Compound  System  Functional  Remark  Result
aqueous reaction [Y(C2H7O7P2)(H2O)6]2+ + H2O ⇄ [Y(C2H6O7P2)(H2O)7]+ + H+  ligand, in any protonation state: 1-hydroxyethane-1,1-diphosphonate  PBE0-D3(BJ)/SMD//B3LYP-D4 with no outer waters and a literature proton hydration energy  the same calculation in ωB97M-V/SMD missed its lab check; the method's mean absolute error on like measurements is 4.1 log units  dissociation constant (pKa, 25 °C) 0.0
acid dissociation [TeO(C2H3O2)(OH)4]⁻ ⇌ [TeO2(C2H3O2)(OH)3]²⁻ + H⁺ in aqueous solution  ligand, in any protonation state: acetate  ωB97M-V/SMD//B3LYP-D4 with 12 explicit outer waters  this method missed its lab check; the method's mean absolute error on like measurements is 1.6 log units  dissociation constant (pKa, 25 °C) 9.4; standard reaction Gibbs energy at 25 °C 53.7 kJ mol⁻¹